Calculated properties

| Crystal | Space group | Case | Theory | C–Ca nearest-neighbour bond length for charge -4 [Å] |
|---|---|---|---|---|
| Ca1 F2 | Fm3̄m, #225 | Cᵢ | DD-RSH-CAM | 2.21 |